First-principles data

LDA gives MoN2F4 (space group P-1) a maximum site-projected spin moment of 0.967 Bohr magnetons.